DFT results

Task: estimate the HSE06 result for vanadium on the Si site in sinoite (disilicon dinitride oxide) (charge -2, spin 3/2, about C1 symmetry, nucleus: Si with 1 O at 1.64 Å and 3 N at 1.65 to 1.75 Å, 3.1 Å from the atom with the most spin) (remark: the isotropic part lacks core polarization).
Answer: principal ²⁹Si hyperfine value (smallest in size) -8.38 MHz, principal ²⁹Si hyperfine value (middle in size) -8.74 MHz and principal ²⁹Si hyperfine value (largest in size) -10.3 MHz

Task: estimate the HSE06 result for the complex formed by a substitutional Pt atom and a substitutional Sb atom in diamond cubic silicon (Fd$\bar{3}$m) (charge 0, spin 1/2, about Cs symmetry, nucleus: Si with 1 Pt at 2.33 Å and 3 Si at 2.33 to 2.36 Å, 2.33 Å from the atom with the most spin) (remark: the isotropic part lacks core polarization).
Answer: principal ²⁹Si hyperfine value (smallest in size) -98.3 MHz, principal ²⁹Si hyperfine value (middle in size) -98.9 MHz and principal ²⁹Si hyperfine value (largest in size) -173 MHz